Compound  Symmetry  Theory  Result
triclinic ordered Sr₀.₈₇₅Ca₀.₁₂₅CrO₄  P1  r²SCAN  density 3.87 g/cm³; energy above competing phases 5 meV/atom; cohesive energy 5.32 eV/atom
Ca2Pd4As3  I-4m2  GGA-PBEsol  density 6.99 g/cm³; energy above competing phases 30 meV/atom; states at Fermi level 0.42 per eV per atom
monoclinic ordered Sc₂Sn₀.₂₅Si₁.₇₅O₇  Cm  r²SCAN0  density 3.63 g/cm³; energy above competing phases 37 meV/atom
tetragonal CuHg₂AlTe₄  I4̄2m  r²SCAN+rVV10  density 6.78 g/cm³; energy above competing phases 7 meV/atom; cohesive energy 2.68 eV/atom